Computed values

r2SCAN on r2SCAN+rVV10 geometries gives intact adsorbed EtCOOH on bare m-HfO2(-111) surface (at a coverage of 0.76/nm²) (remark: at best metastable, as a reacted form is lower; a bond of the surface opens) a ΔE_vac relative to the adsorbate-free surface of -0.23 eV.